First-principles data

| crystal | symmetry | case | method | remark | result |
|---|---|---|---|---|---|
| trigonal Hf₄TiS₆Se₄ | P3m1, No. 156 | uniaxial [1-100] strain of +1% | r2SCAN+D3(BJ) | - | length of lattice vector a 3.667 angstrom; c 29.82 angstrom; crystal density 6.110 g/cm³; mean distance to the closest neighbouring atom 2.551 angstrom; smallest first-neighbour distance of selenium 2.591 angstrom; maximum distance from Se to its first-shell neighbors 2.666 angstrom |
| cubic Mn₃Pb | Pm-3m, No. 221 | - | r2SCAN meta-GGA | not the ground state; doubtful; without LO-TO splitting | highest Γ-point phonon frequency 167 cm⁻¹ |
| Sc2GeTe | R-3m | - | r2SCAN meta-GGA | - | formation energy -1.20 eV per atom |
| CuAu-ordered GaAlN2 | P-4m2 | at 8 GPa | DFT-LDA | - | mh* (harmonic average over directions) 0.567 m_e |